First-principles data

| formula | symmetry | system | functional | result |
|---|---|---|---|---|
| PdGe$_2$ | #58 | - | r²SCAN | ε″ (interband, 0.5 eV) 32; ε″ (interband, 0.75 eV) 23; ε″ (interband, 1 eV) 24; ε″ (interband, 1.25 eV) 28; ε″ (interband, 1.5 eV) 23; ε″ (interband, 2 eV) 20 |
| Cu$_3$InTiSe$_4$ | #11 | - | r²SCAN | m$_e$* at 16° from a 0.81 m_0; electron effective mass m$_e$* along the b direction 1.1 m_0; electron effective mass at 16° from the normal to the ab plane 2.9 m_0 |
| Ca$_5$CuAg$_2$ | #55 | - | r²SCAN | colour parameter L* 89; CIELAB a* -2; CIE 1976 b* coordinate 8; metric chroma C*$_{ab}$ 8 |
| BaMg3TiN4 | Cm | - | GW (G₀W₀@r2SCAN) | calculated E$_g$^dir 3.89 eV; quasiparticle weight at the valence band maximum 0.74; quasiparticle renormalization factor Z at the CBM 0.79; calculated band gap including spin-orbit coupling 3.54 eV; calculated spin-orbit-corrected direct band-gap energy 3.89 eV |
| LaFeGeN | #129 | - | r²SCAN | colour parameter L* 66; CIELAB a* 7; CIE 1976 b* coordinate 1; metric chroma C*$_{ab}$ 7 |
| MgCoNi | #38 | - | r²SCAN | heat of formation -0.07 eV/atom |
| K$_3$NaMo$_2$O$_8$ | #164 | - | r²SCAN | energy spacing of the two uppermost valence bands 0.00 eV |
| Sr2Ag2Sn3 | C2/m | - | r²SCAN | bare conduction-electron plasma energy E$_p$ 3.90 eV; minimum Drude plasma frequency over polarization directions 3.76 eV; lowest plasmon energy 11.58 eV; quasi-static Q$_{LSPR}$ (−ε$_1$/ε$_2$) at 633 nm 0.34; solar-weighted absorptance of an optically thick sample 41 %; fraction of daylight transmitted by a 10-nm-thick film 29 % |
| RuTa$_2$(P$_2$O$_7$)$_3$ | #14 | Ru-99 Moessbauer spectrometry | r²SCAN | chemical isomer shift of Ru relative to ruthenium metal -1.04 mm/s; Ru quadrupole interaction eQV_zz 0.27 mm/s; V$_{zz}$ at the Ru nucleus 3.50 ×10²¹ V/m²; Ru-site field-gradient asymmetry parameter 0.49 |
| CaMg$_2$Zn | #129 | - | r²SCAN | partial DOS of Ca 3d states at E$_F$ per eV and Ca atom 0.57; partial DOS of Zn 3d states at E$_F$ per eV and Zn atom 0.004 |
| Na3LaSm2Se6 | C2/m | - | r2SCAN+rVV10 | nearest-neighbour Sm–Se distance 2.92 Å; nearest-neighbour La–Se distance 2.99 Å; nearest-neighbour Na–Se distance 2.99 Å |
| NiBi3 | Im-3 | - | r2SCAN+rVV10 | λ at the reflectance dip 410 nm; dip reflectivity R$_{dip}$ 55 % |